At the DFT-r2SCAN level, tungsten mononitride in P6_3/mmc shows an average DOS within approximately ±0.2 eV of the Fermi level of 0.394 states/eV per atom and a mean Fermi speed of 8.171 10⁵ m/s.

At the rigid-ion Morse (force field) level, ordered Mg0.5Zn0.5O in P3m1 (+2% biaxial strain in the (0001) plane) shows a volume of 11.9 Å³ per atom.